Formula & Case & Method & Remark & Common logarithm of an upper bound on the high-pressure-limit rate constant in s⁻¹ at 200 °C & Common logarithm of an upper bound on the high-pressure-limit rate constant in s⁻¹ at 300 °C & Common logarithm of an upper bound on the high-pressure-limit rate constant in s⁻¹ at 400 °C \\
\hline
gas-phase reaction Al(CH2tBu)Cl2 → AlCl2 + CH2tBu & - & a collision-limit estimate on r²SCAN-D4//PBE0-D3(BJ) & not checked against measurements & -14.1 & -8.1 & -3.9 \\
gas-phase reaction GeHBr3 → GeBr3 + H & - & a collision-limit estimate on ωB97M-V//PBE0-D3(BJ) & not checked against measurements & -17.4 & -11.4 & -7.2 \\
gas-phase reaction SiH(NMe2)3 → SiH(NMe2)2 + NMe2 & - & a collision-limit estimate on ωB97M(2)//PBE0-D3(BJ) & not checked against measurements & -24.7 & -16.8 & -11.2 \\
the gas-phase reaction HfF(NMe2)3 → Hf(NMe2)3 + F & - & a collision-limit estimate on ωB97M(2)//PBE0-D3(BJ) & not checked against measurements & -57.8 & -44.7 & -35.5 \\
the gas-phase reaction [Zn(NEtMe)2]2 → 2 Zn(NEtMe)2 & - & a collision-limit estimate on PBE0-D3(BJ) & not checked against measurements & 3.5 & 6.5 & 8.6 \\
gas-phase reaction MgBr2 → MgBr + Br & - & a collision-limit estimate on r²SCAN-D4//PBE0-D3(BJ) & not checked against measurements & -27.1 & -19.5 & -14.1 \\
gas-phase reaction ZnHMe → ZnH + Me & - & a collision-limit estimate on CCSD(T)//PBE0-D3(BJ) & not checked against measurements & -17.9 & -11.7 & -7.4 \\
gas-phase reaction TaCl3(NH2)2 → TaCl2(NH2)2 + Cl & - & a collision-limit estimate on ωB97M(2)//PBE0-D3(BJ) & not checked against measurements & -26.0 & -18.5 & -13.2 \\
the gas-phase reaction TaCl(NMe2)4 → TaCl(NMe2)3 + NMe2 & - & a collision-limit estimate on r²SCAN-D4//PBE0-D3(BJ) & not checked against measurements & -10.5 & -5.2 & -1.5 \\
gas-phase reaction In(nacnac)3 → In(nacnac)2 + nacnac & nacnac: N,N'-dimethyl-2,4-pentanediiminato & a collision-limit estimate on ωB97M-V//PBE0-D3(BJ) & not checked against measurements & -15.9 & -9.1 & -4.4 \\
the gas-phase reaction Hf(NEtMe)(OMe)3 → Hf(NEtMe)(OMe)2 + OMe & - & a collision-limit estimate on CCSD(T)//PBE0-D3(BJ) & not checked against measurements & -36.1 & -26.4 & -19.7 \\
gas-phase reaction Rh(iPr-amd)(cod) → Rh(iPr-amd) + cod & cod: 1,5-cyclooctadiene, iPr-amd: N,N'-diisopropylacetamidinato & a collision-limit estimate on ωB97M-V//PBE0-D3(BJ) & not checked against measurements; the functionals disagree widely; a ground state's spin is unsure & -16.0 & -9.5 & -5.0 \\
gas-phase reaction Te(iPr)Cl → TeCl + iPr & - & a collision-limit estimate on r²SCAN-D4//PBE0-D3(BJ) & not checked against measurements; spin-orbit coupling is treated only roughly & -1.7 & 1.8 & 4.3 \\
gas-phase reaction TiCl3(OSiH3) → TiCl3 + OSiH3 & - & a collision-limit estimate on ωB97M(2)//PBE0-D3(BJ) & not checked against measurements & -32.5 & -23.5 & -17.2 \\
gas-phase reaction Hf(OMe)3(OEt) → Hf(OMe)2(OEt) + OMe & - & a collision-limit estimate on ωB97M-V//PBE0-D3(BJ) & not checked against measurements & -33.5 & -24.1 & -17.5 \\
gas-phase reaction InF2Cl → InF2 + Cl & - & a collision-limit estimate on r²SCAN-D4//PBE0-D3(BJ) & not checked against measurements & -21.5 & -14.9 & -10.2 \\